We ran BEEF-vdW on monoclinic Ba-Pt-Ga compound Ba$_{3}$Pt$_{7}$Ga$_{2}$ [C2/m, No. 12] and found that its electronic DOS in a window of about ±0.4 eV centered on the Fermi energy is 0.386 states/eV per atom.
When a neutral H interstitial defect (H$_\text{i}$) in orthorhombic Ta$_{2}$MoVS$_{8}$ (tantalum molybdenum vanadium sulfide) [Pmm2, No. 25] (simulation box of 24 atoms) is calculated with PBEsol+DMFT, the largest paramagnetic-state d-shell local moment at long times is 0.554 Bohr magnetons and the largest instantaneous d-shell magnetic moment is 1.857 Bohr magnetons.
We ran PBEsol+DMFT on a neutral Te interstitial (Te$_\text{i}$) in monoclinic Ag$_{2}$Te$_{3}$Mo$_{3}$O$_{16}$ [C2, No. 5] (simulation box of 24 atoms) and found that its largest paramagnetic-state d-shell local moment at long times is 1.746 Bohr magnetons and its largest instantaneous d-shell magnetic moment is 2.151 Bohr magnetons.
We ran DFT-HSE06 on triclinic SrBiVO$_{5}$ (strontium bismuth vanadium oxide) [P$\bar{1}$, No. 2] and found that its unit cell dimension a is 5.878 Å, its b lattice parameter is 7.108 Å and its unit-cell edge length c is 7.199 Å.